Computed values

DFT-PBEsol gives the (100) Al2Co2Ni3 surface [C2/m] (t_film = 11.2 Å) a work function φ of 4.3 eV. MVS gives a (010)-oriented film of C5Ti3V2 (≈8 Å thick, Ti → Cr substitution at the outermost Ti sites) (remark: doubtful) a work function φ of 4.5 eV. DFT (r2SCAN) predicts that the (010) Au5Ta surface [Amm2] (t_film = 7.0 Å) has a work function φ of 4.9 eV. r2SCAN+SOC predicts that the (110) surface of rock-salt InAs [Fm-3m] (12.0 Å film) has a work function φ of 4.8 eV. Experiment gives InAs (F-43m) a work function of 4.9 eV (single crystal, (110) face, cleaved facet). DFT-PBEsol gives the (001) Ni4Sn6Y surface [I-42m] (t_film = 13.9 Å) a work function φ of 4.4 eV. v2-sregTM predicts that a neutral Se-site vacancy (v_Se) (site 4 of 4) in a sheet of Se8V3W (simulation box of 36 atoms) (remark: doubtful) has a work function φ of 5.3 eV. DFT-PBEsol gives the (100) N4NbTaTi2 surface [I4/mmm] (t_film = 4.3 Å) a work function φ of 3.0 eV. hybrid DFT (HSE06) gives the (10-10) Co3FeNi3 surface [P63/m] (t_film = 11.3 Å) a work function φ of 4.2 eV.